DFT results

At the DFT-r2SCAN level, orthorhombic zinc zirconium telluride ZnZrTe2 in Amm2 shows a N(EF) with SOC of 0.13 per eV per atom.